First-principles data

Formula, System, Functional, Remark, s-projected atomic spin population (PAW sphere) [electrons], p-electron spin moment of the atom within its PAW sphere [electrons]
amorphous In-Ga-Zn oxide (In:Ga:Zn = 1:1:2), "O atom (neighbours Ga at 1.86 Å (which has 4 O), In at 2.12 Å (5 O), In at 2.13 Å (5 O); 2.89 Å from the defect) at an O vacancy (charge +1; the missing O was bonded to 2 In and 2 Zn; nearest metals Zn at 1.8 Å, In at 2.2 Å, In at 2.5 Å, Zn at 2.6 Å and Ga at 3.3 Å)", DFT-r2SCAN, a learned potential made the glass; this form is never the stable one in HSE06, 0.009, 0.062